Computed values

Formula; Space group; Case; Theory; Remark; Result
SrAuSn; P-6m2, hexagonal; -; r2SCAN meta-GGA; -; density of states within about 0.4 eV of the Fermi energy 0.321 states/eV per atom
V₁₁Fe(001); Immm, orthorhombic; 6.2 Å slab; r2SCAN meta-GGA; -; γ_surf 2.9 J m⁻²
Pb2SrCaTe4; P2/m; -; r²SCANh; -; volume 35 Å^3/atom
Ti₂TaZn₆; P6/mmm, hexagonal; neutral tantalum on the zinc site, 27 atoms/cell; HSE06 hybrid DFT; -; density of states within about 0.4 eV of the Fermi energy 0.461 states/eV per atom
Sr₆SeTe₅; C2/m, monoclinic; neutral strontium vacancy (site 1 of 2), 36 atoms/cell; r2SCAN meta-GGA; doubtful: the moment doesn't fit the electron count, so bands are partly filled on this k-mesh; "net spin magnetisation per cell 1.25 μB; maximum site-projected spin moment 0.187 μB"
ScRh₂Sn; P4/mmm, tetragonal; -; DFT (PBEsol); -; calculated E_gap 0.0 eV
NbV3O10; Pm; -; rVV10; -; me* 2.63 m_e
HfZr3N2; Amm2; S substituting for N (next to 1 Hf and 5 Zr), 1 in 8; r2SCAN meta-GGA; -; "a 3.330 Å; lattice constant b 7.744 Å; length of lattice vector c 7.685 Å; mean dopant–neighbour distance over the 6 closest atoms 2.432 Å; lattice volume change on a per-atom basis 3.581 %"
Zr₆AuSn; Pm-3, cubic; neutral tin on the zirconium site, 32 atoms/cell; DFT (PBEsol); -; density of states within about 0.4 eV of the Fermi energy 0.909 states/eV per atom
RhAgP₂O₈; P-1, triclinic; -; HSE06 hybrid DFT; -; "density of states within about 0.4 eV of the Fermi energy 0.012 states/eV per atom; maximum site-projected spin moment 0.583 μB"
La₂AsTe; R-3m, rhombohedral; neutral tellurium on the arsenic site, 28 atoms/cell; HSE12; -; density of states within about 0.4 eV of the Fermi energy 0.320 states/eV per atom
Cd3O2S; Cc; (010) surface, 11.3 Å film; DFT (PBEsol); -; ionization energy 6.1 eV
BaMg2Ag2Ga2; R-3m; (11-20) surface, 11.3 Å film; DFT (PBEsol); -; workfunction 3.7 eV
La₂PdGa₁₀; I4/mmm, tetragonal; -; PET-OMat-S (machine-learned potential); -; bulk modulus 66 GPa
PbSnTe2; Amm2; Sb substituting for Sn, 1 in 6; r²SCAN+rVV10; -; calculated HOMO-LUMO energy gap ΔEHL 0.000 eV
ordered Cs₁.₅K₀.₅S; P-4m2, tetragonal; neutral potassium vacancy, 24-atom supercell, referenced to the pure elements; r2SCAN meta-GGA; -; energy of formation 2.7 eV
Ga₄Al₂N₅P; R3, rhombohedral; oxygen atom occupying a nitrogen lattice site (site 3 of 3), on 1 of 10 sublattice sites; MS-B86bl; -; "net spin magnetisation per cell 0.904 μB; maximum site-projected spin moment 0.115 μB"
Sr₂MgS₃; P-3m1, trigonal; neutral magnesium vacancy, 24 atoms/cell; r2SCAN meta-GGA; doubtful: the moment doesn't fit the electron count, so bands are partly filled on this k-mesh; "net spin magnetisation per cell 1.898 μB; maximum site-projected spin moment 0.248 μB"
CaRu₆P₄; P-6m2, hexagonal; -; BEEF-vdW; -; density of states within about 0.4 eV of the Fermi energy 0.592 states/eV per atom
SrPdNiGa₅; Imm2, orthorhombic; -; DFT-LDA; doubtful: it includes the strain energy of another functional's geometry; formation energy from the elements -0.5 eV per atom
Co₃NiAl₄; P4/mmm, tetragonal; neutral nickel vacancy, 32 atoms/cell; r2SCAN meta-GGA; doubtful; "density of states within about 0.4 eV of the Fermi energy 0.337 states/eV per atom; electron spin polarization in an energy window around EF 13.06 %; net spin magnetisation per cell 1.839 μB; maximum site-projected spin moment 0.769 μB"
VSn₂Se₆; R-3, rhombohedral; 2D sheet, 2L; r2SCAN meta-GGA; "not the ground state; doubtful"; workfunction 5.8 eV
Tl₂WCl₄Br₂; C2/m, monoclinic; neutral thallium vacancy, 36 atoms/cell; mBEEF; -; density of states within about 0.4 eV of the Fermi energy 0.833 states/eV per atom
Y₂CuSe; P2₁/m, monoclinic; neutral selenium vacancy, 32 atoms/cell; DFT (PBEsol); -; density of states within about 0.4 eV of the Fermi energy 0.729 states/eV per atom
UWB₄; Cmmm, orthorhombic; -; DFT (PBEsol); doubtful; net magnetic moment μ 0.1 μB/atom
Rb₅AgAs₂; R-3m, rhombohedral; -; DFT (PBEsol); -; "second-order elastic constant C13 5.13 GPa; second-order elastic constant C33 40.98 GPa; second-order elastic constant C44 3.56 GPa; Poisson's ratio (Voigt–Reuss–Hill average) 0.324; speed of sound (longitudinal, polycrystalline) 2.533 km/s; transverse sound velocity vt of the polycrystalline aggregate 1.293 km/s"
TiNbGe(101); P4/nmm, tetragonal; 9.7 Å slab; WC; doubtful: it includes the strain energy of another functional's geometry; γ_surf 2.7 J m⁻²
delta-Al₃Ni₂; -; molybdenum atom occupying a nickel lattice site, on 1 of 12 sublattice sites; DFT (PBEsol); -; density of states within about 0.4 eV of the Fermi energy 0.388 states/eV per atom
B20 PtAl; P2₁3, cubic; -; r2SCAN meta-GGA; -; volume 15 Å^3/atom
Cu₃Ge(111); Pm-3m, cubic; 14.8 Å slab; HSE06 hybrid DFT; doubtful: it includes the strain energy of another functional's geometry; γ_surf 0.9 J m⁻²
D019 Fe3Ge; P63/mmc; Pb substituting for Ge, 1 in 6; r2SCAN meta-GGA; -; "a 5.252 Å; length of lattice vector c 4.270 Å; mean dopant–neighbour distance over the 12 closest atoms 2.722 Å; lattice volume change on a per-atom basis 4.205 %"
W₂Pd; P4/nmm, tetragonal; -; HSE06 hybrid DFT; -; volume 15 Å^3/atom